Simulation summary

Calculations on RuCoNiSi₆ (P3m1, no. 156) (+0.75% biaxial strain in the (0001) plane) with optB88-vdW yield a mean density of states in a window of roughly ±0.2 eV centred on E_F of 0.383 states/eV per atom.